Computed values

P-3m1 HfTe2(0001) on Pm-3n V3Ge(111) by r2SCAN+rVV10 → ideal work of separation (W_sep) 1.97 J/m², d_min (film–substrate) 2.64 Å, work function of HfTe₂ minus that of V₃Ge 0.846 eV
MoTe₂(0001) [P6₃/mmc] covered by AgScO₂(11-20) [R-3m], coincidence cell 2 by r2SCAN+rVV10 → ideal work of separation (W_sep) 0.460 J/m², d_min (film–substrate) 3.19 Å, interface dipole -0.0903 eV